{"compound": "α-SrSiO₃", "space_group": "C2/c", "method": "DD-r²SCANH with spin-orbit coupling", "excess of the least direct gap over the band gap by DD-r2SCANH [eV]": 0.06}
{"compound": "K3NO4", "space_group": "Pnma", "method": "DD-r²SCANH", "excess of the least direct gap over the band gap by DD-r2SCANH [eV]": 0.00}